Calculations on an O atom (bonded to 1 In and 2 Ga at 1.89 to 2.08 Å) in InGaZnO4 (amorphous) (melt-quench model no. 2, without defects) with HSE06 on r2SCAN geometries (remark: such values missed their lab check; a learned potential made the glass) yield a C_Q (e²qQ/h) of ¹⁷O of 5.39 MHz.
Calculations on the Al–Al solute pair (both atoms on Mo lattice sites) in Mo [Im-3m, cubic] (108-site supercell, pair separation 5.23 Å, lattice-site separation 5.23 Å, 2 common host neighbors) with PBEsol on rescaled r2SCAN geometries (remark: the same calculation in r2SCAN missed its lab check on indium's pairs in Cu and Ag; may not be converged with the k-mesh) yield a binding energy Eb (positive values indicate an attractive interaction) of 0.031 eV.
With r2SCAN+rVV10 on rescaled rev-vdW-DF2 geometries, we obtain for substitutional C on one Si site 1.4 Å below the Si-terminated NiSi2(111) surface (C displaced from the lattice site after relaxation) (remark: the same calculation in rev-vdW-DF2 missed its lab check on pure metals; metastable, as a structure with a displaced host atom lies lower) a substitutional incorporation energy (C supplied by gaseous CH4 minus 2 H2, displaced Si going to crystalline Si) of 5.13 eV.
Calculations on an O atom (bonded to 1 In and 2 Ga; 3.47 Å from the defect) at an O vacancy (charge +2; the missing O was bonded to 1 In, 1 Ga and 1 Zn; nearest metals Zn at 2.1 Å, Ga at 2.7 Å, In at 2.9 Å, Zn at 3.4 Å and Ga at 3.5 Å) in amorphous In-Ga-Zn oxide (In:Ga:Zn = 1:2:1) with LAK on r2SCAN geometries (remark: such values missed their lab check; a learned potential made the glass; includes a lasting rearrangement of the glass) yield a C_Q (e²qQ/h) of ¹⁷O of 5.82 MHz.
With HSE06 on r2SCAN geometries, we obtain for Al interstitial in a-La2Si2O7 (in charge state +1, mean value across supercells) (remark: not checked against measurements; a learned potential made the glass; a saddle is unconfirmed; a lower path may be missing) a diffusion barrier for 10 Å of travel starting at the global-minimum site of 3.75 eV.
Calculations on the band of the rock of NH2 bonded to Si (4 modes per cell) at the reacting site after the step N-H* + HfCl4 → N-HfCl3* + HCl on low-cristobalite SiO2(101) (NH2 coverage: 4.9 nm⁻²) (simulation cell of 1.6 nm²) with r2SCAN+rVV10 (remark: not checked against measurements; one of several forms of this termination; the product may have lower forms; less sure, as it couples to atoms that were held) yield a surface-normal component of the infrared intensity per cell of 8.4 km/mol.
Calculations on the aqueous reaction H2O + Si(GeH3)3(OSiH3) → Si(OH)(GeH3)2(OSiH3) + GeH4 (undissociated molecules at 1 mol/L in pure water, no explicit solvent) with PBE0-D3(BJ)/SMD//B3LYP-D4 (remark: checked against only a few measurements) yield a change in Gibbs energy on reaction at 25 °C of -67.3 kJ mol⁻¹.
Calculations on the aqueous cleavage of the Si-C bond of Si(OH)2F-CH2SiH3 (a cluster model of SiC or SiCO) by water (3 further explicit waters, in pure water, associative path) with DLPNO-CCSD(T)/CBS//B3LYP-D4 plus ωB97M-V/SMD solvation (remark: this method missed its lab check) yield a Gibbs free energy barrier at 25 °C (largest rise from the reactants or any preceding minimum) of 184.9 kJ mol⁻¹ and a log10 of the Eyring rate constant per bond (s⁻¹) in pure water at 25 °C of -19.6.
With PBEsol, we obtain for randomly distributed Cu_Al substitutional defects in IrAl [Pm-3m, cubic] (c = 2.8/100 per lattice site, or 6% relative to Al sites only) an RMS atomic displacement from lattice sites of 0.02 Å and a largest principal strain against the perfect crystal at equal volume (in any cell, uncertain by up to 2 points) of 0.1 %.
With r2SCAN ΔSCF on r2SCAN+rVV10 geometries, we obtain for an N atom (in C6H19N3Sn; bonded to 2 C and Sn; one of 2 alike) of reacted Sn(NMe2)4 (split into C6H19N3Sn (with H from the slab, on Si) and C2H6N (on Si)) on Si(100)-(2×1), with one OH and one H on each dimer, and every OH on the same side of the row (coverage 0.85 per nm²) (remark: not checked against measurements; other products may be lower) a N 1s core-level shift relative to N bonded to 2 C and Sn in gas-phase Sn(NMe2)4 of -0.64 eV, an initial-state contribution to the N 1s core-level shift relative to N bonded to 2 C and Sn in gas-phase Sn(NMe2)4 of 0.75 eV and a final-state (screening) part of the N 1s shift (relative to N bonded to 2 C and Sn in gaseous Sn(NMe2)4) of -1.39 eV.
Calculations on gaseous Al(GeH3)Cl2 (name: dichloro(germyl)aluminium) with B2GP-PLYP-D3(BJ)//ωB97X-D3(BJ) (remark: not checked against measurements) yield a vertical ionization energy of 10.31 eV, an IE_ad of 9.36 eV, an EA_vert of 0.14 eV, an adiabatic EA of 1.23 eV and an anion vertical electron detachment energy (VEDE) of 2.24 eV.
Calculations on the reaction Ti(CH3)Cl3* + AlH2* → Ti(CH3)Cl2* + AlH2Cl* on Al-terminated γ-TiAl(110) with optB88-vdW//rev-vdW-DF2 (remark: the same calculation in rev-vdW-DF2 missed its lab check) yield a transition-state energy relative to the separately adsorbed reactants of 0.39 eV.
Calculations on butanethiol adsorbed on NH2/OH/NH-terminated amorphous Si2N2O (1.7, 3.4 and 3.4 groups/nm², respectively) (supercell area of 1.18 nm²) with r2SCAN+rVV10 (remark: not checked against measurements; one patch of a glass that a learned potential made; the slab has a lower form) yield a molecular ΔE_ads (negative for binding) of -0.73 eV.
Calculations on a 4-atom Cu cluster on bare bixbyite In2O3(111) (unreacted with the surface) with r2SCAN+rVV10 (remark: this method missed its lab check) yield an energy of the heaped or upright form less the flat-lying form of -0.22 eV.
Calculations on the H_i–Li_Zn center in wurtzite ZnO [P63mc, hexagonal] (0 charge state, C_3v configuration) with RPBE at r2SCAN's lattice yield a hydrogen–oxygen bond distance in the defect center of 0.971 Å, a H···O distance from the defect H atom to the nearest acceptor it points toward of 2.508 Å and a mean separation of the defect's lithium atom from 3 neighbouring oxygen atoms of 1.847 Å.
Calculations on wz-GaN with a cation-site B concentration of 25% (stress-free, Ga36B12N48 SQS supercell, one configuration) with r2SCAN+rVV10 (remark: not checked against measurements) yield a basal-plane static dielectric constant at fixed strain of 9.98 and a clamped static relative permittivity along the c axis of 12.12.
Calculations on an open step edge running parallel to [11-2] on N-terminated (111) terraces of TiN [Fm-3m, cubic] (for the N atom having 4 neighbors in a 2.53 Å radius, unreconstructed one-layer steps separated by 7.4 Å terraces on vicinal (375), minimum-energy edge termination in PBEsol with chemical potentials halfway between their limits, edge atom with fewest neighbors is N with 3, 1 fewer N per repeat length than bulk and terraces account for) with PBEsol yield a displacement u⊥ from the bulk lattice site (normal to the vicinal plane, positive outwards) of -0.10 Å and a mean bond strain with respect to the bulk crystal of -3.9 %.
Calculations on the gas-phase dissociative electron attachment e⁻ + ZrEt → Zr + C2H5⁻ with r2SCAN-D4//ωB97X-D3(BJ) (remark: not checked against measurements; a ground state's spin is unsure; an atom's spin-orbit lowering may be too small) yield a thermodynamic threshold energy at 0 K of 2.83 eV.
With RPA+rSE@PBEsol//r2SCAN+rVV10, we obtain for AlMe2Cl adsorbed on aminated monoclinic HfO2(001), with 3.8 bridging NH2 and 3.8 bridging OH per nm² (coverage 0.95 per nm², intact) (remark: not checked against measurements; counts from the monomer, though the vapour can be largely dimers; the surface is metastable, as it has a lower form) an adsorption energy, negative when adsorption is favourable of -2.05 eV.
With harmonic transition-state theory on optB88-vdW//rev-vdW-DF2, we obtain for CH3CCH(a) → CH3CC(a) + H(a) on the Cu(111) facet (remark: the same calculation in rev-vdW-DF2 missed its lab check on barriers) a log10(k1/s⁻¹), forward step, T = 200 °C of -0.3, a log10(k1/s⁻¹), forward step, T = 300 °C of 2.3, a log10(k1/s⁻¹), forward step, T = 400 °C of 4.2, a log10 of the backward rate constant in site⁻¹ s⁻¹ at 300 °C and unit coverages of 4.3 and a base-10 logarithm of the reactive sticking coefficient at 300 °C of -3.8.
Calculations on Al(hfac)(CH3)2 adsorbed on Rh(111) (hfac: hexafluoroacetylacetonate) with optB88-vdW//rev-vdW-DF2 (remark: the same calculation in rev-vdW-DF2 missed its lab check; a bond is so stretched that an adsorbate may be little more than its pieces; some starts fell apart, so it may be short-lived) yield a surface binding energy of the adsorbate, Eb (negative if bound) of -2.55 eV and a formation energy E_f with respect to solid aluminum and gaseous CH4, H2O, HF and H2 of 6.11 eV.
Calculations on the reaction Ta((CH3)3CN)(N(CH3)2)* → Ta((CH3)3CN)* + N(CH3)2* on N-terminated ε-TaN(10-11) with rev-vdW-DF2 (remark: this method missed its lab check; only an estimate, as no saddle converged) yield a reaction barrier measured from the adsorbed reactant of 0.60 eV.
With LAK with a full core hole on r2SCAN geometries, we obtain for an O atom (neighbours Ga at 1.87 Å (which has 4 O), Ga at 1.88 Å (4 O), Ga at 1.91 Å (3 O); 3.16 Å from the defect) at an O vacancy (charge 0; the missing O was bonded to 2 In and 1 Ga; nearest metals Ga at 1.5 Å, In at 1.7 Å, In at 2.7 Å, Ga at 3.1 Å and Ga at 3.2 Å) in amorphous InGaO_x (In/Ga = 1/1) (1 eV broadening applied, energy calibrant: measured ZnO peak) (remark: not checked against measurements; a learned potential made the glass) an O K-edge XANES peak height (absolute cross section, peak 1 of 3) of 1.15 Mb, a σ_abs at O K-edge peak 2 of 3 of 0.70 Mb and an O K-edge XAS peak height (absolute cross section, 3rd of 3 peaks) of 0.38 Mb.
Calculations on S_O in rutile SnO2 [P42/mnm, tetragonal] (atoms exchanged with reservoirs of the pure elements) with HSE06 (remark: an unsure finite-size correction; not checked against measurements) yield a formation energy at the VBM for charge state +6 of -3.23 eV.